We ran PBEsol ΔSCF on HSE06 geometries on a Si atom (bonded to 3 O at 1.67 to 1.78 Å and 2 C at 1.95 to 2.09 Å; bonded to the added C; 1.2 Å into the amorphous SiO2 from the interface at the C face (000-1) of 4H-SiC) at interstitial C (charge -1; spin moment 1 μB; 0.4 Å into the amorphous SiO2 from the interface at the C face (000-1) of 4H-SiC) in a stack of SiO2 on the {0001} faces of 4H-SiC (structural model 3) (remark: atoms' shifts narrowly missed their lab check; one small model of the interface; a lower structure may be missing; the frozen core made Si's shifts 12% too large in test molecules; includes this model's interface dipole; not converged with the cell's size) and found that its initial-state part of the Si 2p shift (relative to the mean line inside the 4H-SiC without the defect) is 0.10 eV.